Computed values

CrInO6Sr3 (R-3c) | r2SCAN+rVV10 (remark: not the ground state) | maximum site-projected spin moment 2.535 Bohr magnetons
HgSSe4Zn4 (F222) | DFT-PBEsol | median of the optical transition energies 4.733 eV
Sc5SiTe4 (I4/m), (100) surface, 18.2 Å film | DFT (r2SCAN) | γ_surf 0.83 J/m2
(11-20)-oriented Cs3K2RbSb2 surface (P3m1), 15.4 Å thick film | DFT (LDA) | electron affinity 1.64 eV